1. Cs2KAuF6 in Fm-3m: r²SCAN (remark: doubtful: the cells may be in different spin or electronic states, so their differences needn't come from the stated change; without LO-TO splitting) highest optical phonon frequency at Γ 471 cm^-1
2. CuAgIn2Se2Te2 in P1: r²SCAN (remark: without LO-TO splitting) highest optical phonon frequency at Γ 199 cm^-1
3. Ni7Cu in Fm-3m, keeping the Pd7Cu lattice: r²SCAN (remark: without LO-TO splitting) highest optical phonon frequency at Γ 115 cm^-1
4. Mg2Zn3Al in R-3m: GGA-PBEsol (remark: without LO-TO splitting) highest optical phonon frequency at Γ 348 cm^-1
5. Sn3S5Te in P31m: r2SCAN+rVV10 (remark: without LO-TO splitting) highest optical phonon frequency at Γ 325 cm^-1
6. Ga6PAs5 in C222: r²SCAN (remark: without LO-TO splitting) highest optical phonon frequency at Γ 350 cm^-1
7. Ta2O5 in Cmmm, +1.5% shear strain between [001] and [100]: GGA-PBEsol (remark: without LO-TO splitting) highest optical phonon frequency at Γ 855 cm^-1
8. NaInGeF6 in P312: PET-MAD-S 1.6 (machine-learned potential) (remark: without LO-TO splitting) highest optical phonon frequency at Γ 579 cm^-1
9. Rb2MgSiO4 in I-42m: GGA-PBEsol (remark: without LO-TO splitting) highest optical phonon frequency at Γ 849 cm^-1
10. RuCo2Ag in P3m1: r²SCAN (remark: without LO-TO splitting) highest optical phonon frequency at Γ 300 cm^-1
11. ordered Mg0.5Hg0.5O in R-3m: LDA (remark: without LO-TO splitting) highest optical phonon frequency at Γ 682 cm^-1
12. Ge13C in I-4m2: r²SCAN (remark: without LO-TO splitting) highest optical phonon frequency at Γ 471 cm^-1